Simulation summary

r2SCAN+D3 gives amorphous As15Ga6Se79 (remark: a learned potential made the glass) a formation energy of -0.0487 eV/atom. r²SCAN gives amorphous Si0.74Ta0.26O2.13 (remark: a learned potential made the glass) a formation energy of -2.917 eV/atom. r²SCAN gives amorphous La0.5Si0.3Al0.2O1.65 (remark: a learned potential made the glass) a formation energy of -3.394 eV/atom. r²SCAN gives amorphous Si0.58Ta0.31Sc0.11O2.1 (remark: a learned potential made the glass) a formation energy of -2.98 eV/atom. r2SCAN+D3 predicts that amorphous Se0.7Ge0.23Si0.07 (remark: a learned potential made the glass) has a formation energy of -0.207 eV/atom. r2SCAN+D3 gives amorphous Te0.6As0.24Ge0.16 (remark: a learned potential made the glass) a formation energy of 0.0850 eV/atom. r²SCAN gives amorphous silicon titanium oxynitride (Si0.94Ti0.06O1.063N0.624) (remark: a learned potential made the glass) a formation energy of -2.135 eV/atom. r2SCAN+D3 gives amorphous Te0.541As0.27Se0.119Ge0.07 (remark: a learned potential made the glass) a formation energy of 0.0679 eV/atom.